(benzene)(1,3-cyclohexadiene)ruthenium adsorbed on amorphous Si3N4 with 4.3 NH2 and 4.3 NH per nm² (adsorbed without dissociation, 0.86/nm²) was studied in HSE06-D3//r2SCAN+rVV10 (remark: not checked against measurements; one small patch, and a learned potential made the glass; the surface is metastable, as it has a lower form), where its E$_{ads}$ (negative for stable adsorption) equals -1.03 eV.

NH3 adsorbed on Ru(0001), with a full layer of H in fcc hollows (coverage 0.99 per nm², intact) was studied in RPBE (remark: not checked against measurements), where its E$_{ads}$ (negative for stable adsorption) equals -0.02 eV.